Calculated properties

* amorphous InGaZnO4, Zn atom (with a share of the trapped electrons; neighbours O at 1.98, 1.99 and 2.17 Å; nearest metal In at 2.57 Å; 1.68 Å from the defect) at an O vacancy (charge 0; the missing O was bonded to 3 In and 1 Zn; nearest metals In at 1.7 Å, Zn at 1.7 Å, In at 2.3 Å, In at 2.6 Å and Ga at 3.6 Å): LAK ΔSCF on r2SCAN geometries (remark: not checked against measurements; a learned potential made the glass) core-level Zn 2p binding-energy shift (relative to its element's mean in the defect-free film) 0.50 eV